Computed values

## Zr3Nb3Au2 in No. 155
OFR2 results
average DOS within approximately ±0.4 eV of the Fermi level: 0.755 states/eV per atom
excess enthalpy over a mechanical mixture of Pm-3n Nb3Au and Pm-3n Zr3Au: -20.42 meV atom⁻¹